Calculated properties

(010)-oriented Sn$_2$GeSi surface (Cm, no. 8), 8.3 Å slab by DFT-PBEsol (remark: doubtful) -> electronic density of states near the Fermi level (within about 0.2 eV) 0.499 states/eV per atom
TiSi (Cmmm) by DFT-PBEsol -> lattice parameter a 3.619 Å, unit-cell parameter b 4.135 Å, length of lattice vector c 3.787 Å, ρ 4.452 g cm⁻³, mean NN distance 2.619 Å, shortest interatomic distance d$_{min}$ 2.619 Å; vs experimental value: TiSi (yeite, FeB type, Pnma): density 4.24 g/cm³ (single crystal, calculated from EBSD cell and empirical formula)
Ga$_2$PAs (R3m, no. 160), silicon-for-phosphorus substitution (site 2 of 2), dopant: Si, 25% by DFT-PBE -> lattice parameter a 3.980 Å, length of lattice vector c 39.34 Å, average distance from the impurity site to the 4 nearest atoms 2.455 Å, relative change in volume per atom 1.088 %
HfZrN$_2$ (P4/mmm, no. 123) by PET-MAD-S 1.6 (machine-learned potential) -> ΔE$_f$ -1.94 eV/atom